DFT results

monoclinic HfO2 in P21/c, Ca on Hf's site next to Si on Hf's site, charge -1, spin 1/2, about C1 symmetry, nucleus: Hf with 7 O at 1.99 to 2.27 Å, 2.24 Å from the atom with the most spin
functional: DD-PBE0 on HSE06 geometries
remark: this charge is never the stable one; the isotropic part lacks core polarization
¹⁷⁷Hf isotropic hyperfine parameter a$_{iso}$: -19.9 MHz
¹⁷⁷Hf anisotropic hyperfine parameter b (A∥ = a + 2b): -0.74 MHz